Computed values

Formula, Space group, System, Method, Remark, Result
NbWCo10Pt2Al2, Imm2, -, r2SCAN, -, computed band gap 0.00 eV
indium bismuthide, I4/m, "neutral In on the Bi site, 24-atom cell, In-rich", PBEsol, doubtful, formation energy 0.19 eV
Cd4Zn2Se3Te3, P3m1, "Hg-for-Cd substitution (site 4 of 4), 1 in 12", HSE06, -, computed widest gap near the Fermi level 1.029 eV; computed gap between filled and empty levels 1.029 eV
tetragonal perovskite potassium niobate, -, "Ca-for-K substitution, 25% Ca", HSE06, -, computed widest gap near the Fermi level 3.031 eV; computed gap between filled and empty levels 0.000 eV